DFT results

A Co atom (bonded to 4 C and Co) of intact adsorbed Co2(CO)8 on clean Si-Co-Si trilayer-terminated CoSi2(111) (coverage 0.91 per nm²) was studied in RPBE ΔSCF on r2SCAN+rVV10 geometries (remark: its lab check passed, but had no case like this; at best metastable, as a reacted form is lower; a charge-transfer final state, so the main line may lie higher; less sure for a transition metal in a compound), where its Co 2p3/2 relative binding energy (substrate line set to zero) equals 1.80 eV.
A Co atom (in C11H10Co2O5; bonded to 5 C and Co, and to Al of the surface) of the adsorbed product of the step CCTBA → CO* + C11H10Co2O5* (CCTBA dissociates at its Co-C bond) on pristine α-Al2O3(0001) (coverage 0.73 per nm²) was studied in HSE06 ΔSCF on r2SCAN+rVV10 geometries (remark: not checked against measurements; the product may have lower forms; less sure for a transition metal in a compound), where its core-level Co 2p3/2 binding-energy shift (relative to Co bonded to 5 C and Co in gaseous CCTBA) equals -1.04 eV.
Within r2SCAN ΔSCF on r2SCAN+rVV10 geometries, a surface Co atom (bonded to 9 Co, and to 2 C of the adsorbate; 0.1 Å above the adsorbate-free surface's top heavy atom) beside intact adsorbed CoCp2 on bare Co(0001) (coverage 1.19 per nm²) (remark: its lab check passed, but had no case like this; partly dissociated, with a bond stretched by over 18%; at best metastable, as a reacted form is lower; about the mean of a spin-split line) is found to have a Co 2p3/2 relative binding energy (substrate line set to zero) of -0.12 eV, a Co 2p3/2 initial-state shift vs. the substrate line of -0.10 eV and a final-state contribution to the Co 2p3/2 core-level shift relative to the substrate peak of -0.02 eV.
Within r2SCAN ΔSCF on r2SCAN+rVV10 geometries, a Co atom (in C5H5Co; bonded to 5 C, and to 4 W of the surface) of the adsorbed product of the step Co(C5H5)(CO)* → Co(C5H5)* + CO* (earlier: CoCp(CO)2 dissociates at its bond to CO) on adsorbate-free W(110) (coverage 0.88 per nm²) (remark: not checked against measurements; the product may have lower forms; less sure for a transition metal in a compound) is found to have a core-level Co 2p3/2 binding-energy shift (relative to Co bonded to 7 C in gaseous CoCp(CO)2, after adding the adsorbate-free surface's work function) of -2.84 eV, an initial-state part of the Co 2p3/2 shift (relative to Co bonded to 7 C in gaseous CoCp(CO)2, after adding the adsorbate-free surface's work function) of 0.38 eV and a final-state (screening) part of the Co 2p3/2 shift (relative to Co bonded to 7 C in gaseous CoCp(CO)2, after adding the adsorbate-free surface's work function) of -3.22 eV.